Computed values

When RuAl2B2 [P4/mbm] is calculated with SevenNet-0 (machine-learned potential), the formation energy per atom is -0.3 eV/atom. When Cd2CuC10N4O8H14Cl4 [No. 2] is calculated with r2SCAN+rVV10, the formation energy per atom is -0.7 eV/atom. When Lu2Se3 [R-3] is calculated with HSE06 (remark: doubtful: it includes the strain energy of another functional's geometry), the formation energy per atom is -2.1 eV/atom. We ran r2SCAN+rVV10 on Al2Pt3Cu3Ni2 [No. 6] (remark: doubtful: it includes the strain energy of another functional's geometry) and found that its formation energy per atom is -0.2 eV/atom. When Nb2Mg3Se8 [No. 12] is calculated with HSE06, the formation energy per atom is -0.9 eV/atom. We ran PET-MAD-S 1.6 (machine-learned potential) on Pb2LiKS3 [No. 8] and found that its formation energy per atom is -1.0 eV/atom. We ran HSE06 on MnCu5 [Cmmm] and found that its formation energy per atom is 0.0 eV/atom. We ran r2SCAN on In2BaTe4 [No. 97] and found that its formation energy per atom is -1.0 eV/atom.